DFT results

K₂TaNbO₆ (Cm, monoclinic), -1% [001] uniaxial strain; optB88-vdW; theoretical band gap: 2.15 eV; vs measured: unstrained KTa0.5Nb0.5O3 (alloy): band gap 3.6 eV
AuCu3 (P4/nmm); r2SCAN meta-GGA; enthalpy of formation: 0.01 eV/atom; vs measured: AuCu3 (L12, Pm-3m): formation enthalpy -26.8 kJ/mol